First-principles data

EAM (force field) run on NiPdFe6 (space group P4/mmm), -3% biaxial strain in the (001) plane (remark: doubtful: it relaxed to a cell whose proportions differ from the given one's by over 8%) finished: volume = 11.8 Å³ per atom
PBE run on GeSi5C5Sn (space group P3m1), +1% biaxial strain in the (0001) plane finished: calculated band gap = 0.00 eV
LDA run on rock-salt PbSe (space group Fm-3m) finished: Poisson's ratio (Hill average) = 0.264, longitudinal speed of sound in a polycrystal = 3.497 km/s, transverse speed of sound in a polycrystal = 1.981 km/s, elastic Debye temperature = 215.4 K [measured: Poisson's ratio = 0.29 (300 K, ultrasonic pulse-echo), longitudinal speed of sound = 3200 m/s (300 K, ultrasonic pulse-echo), transverse speed of sound = 1750 m/s (300 K, ultrasonic pulse-echo), Debye temperature = 141 K (rock-salt)]
HSE06 run on SnRbCsI6 (space group F-43m), +2.25% uniaxial strain along [111], other dimensions held finished: calculated band gap = 0.77 eV
PBEsol run on Nb2SnBa3O9 (space group P-3m1), +2.25% shear strain between [11-20] and [1-100] finished: mean distance to the nearest neighbour = 2.165 Å, shortest distance from O to its first shell of neighbours = 1.900 Å, longest distance from O to its first shell of neighbours = 2.131 Å
PBE run on Mn2CoFe (space group F-43m) finished: calculated band gap = 0.00 eV
PBE run on Co3NiLi2O8 (space group R3m), at 3 GPa finished: change in volume = -2.104 %
PBEsol run on BeMgO2 (space group P3m1) finished: mean electron effective mass = 0.53 electron masses
PBE+U run on Al4NiEu (space group P2_1/m) finished: formation energy = -0.42 eV per atom
mBJ+SOC run on NaCl-type tin monosulfide (remark: doubtful: the gap is so narrow that the bands may be crossed or inverted) finished: calculated band gap = 0.13 eV [measured: SnS (Pnma): band gap = 1.09 eV]
PBE run on Zr5PbBa4O15 (space group Cmmm) finished: mean electron effective mass = 0.55 electron masses
PBEsol run on Pt2Ti2GeSi (space group P-4m2) finished: elastic constant C13 = 143.6 GPa, elastic constant C33 = 235.0 GPa, elastic constant C44 = 90.97 GPa, Poisson's ratio (Hill average) = 0.325, longitudinal speed of sound in a polycrystal = 5.272 km/s, transverse speed of sound in a polycrystal = 2.686 km/s
PET-MAD-S 1.6 (machine-learned potential) run on Ru4HfSrSi4 (space group C2/m), -1.6% biaxial strain in the (010) plane finished: volume = 16.0 Å³ per atom
r²SCAN run on lead chloride, 2D sheet finished: electron affinity = 4.12 eV
PET-OMat-S (machine-learned potential) run on Fe4LaLu (space group F-43m) finished: formation energy = -0.01 eV per atom
GFN1-xTB (tight binding) run on Mo2S3Se (space group P2_1/m), -2.4% biaxial strain in the (001) plane (remark: doubtful: it relaxed to a cell whose proportions differ from the given one's by over 8%) finished: calculated smallest direct gap = 1.465 eV
PBE+U run on CrNbO4 (space group I41md) finished: net magnetic moment = 0.50 μB per atom
PBE run on MgCr2Te4 (space group Fd-3m), at 5 GPa finished: lattice constant a = 11.32 Å, density = 5.848 g/cm³, mean distance to the nearest neighbour = 2.695 Å, mean distance from the Te site to its 4 nearest neighbours = 2.696 Å
HSE06@PBE run on AlIn2N3 (space group P3m1), -1% biaxial strain in the (0001) plane finished: calculated band gap = 1.20 eV
WC run on CdSc2O4 (space group Fd-3m) finished: mean electron effective mass = 0.35 electron masses
PBEsol run on GeSi2N4 (space group P2_1/m), +3% biaxial strain in the (001) plane (remark: doubtful) finished: energy relative to the unstrained cell = 24.38 meV/atom
PBE run on Rb2Na2Se3S3 (space group Cm) finished: formation energy = -0.69 eV per atom
PET-MAD-S 1.6 (machine-learned potential) run on GaTlPAs (space group Pmm2), +2% uniaxial strain along [001] finished: volume = 25.3 Å³ per atom
PBEsol run on NiPd2PtSi4 (space group Pm), +1.12% shear strain between [001] and [010] finished: density of states within about 0.4 eV of the Fermi level = 0.282 states/eV per atom, energy relative to the unstrained cell = 0.520 meV/atom, shear stress = 1.073 GPa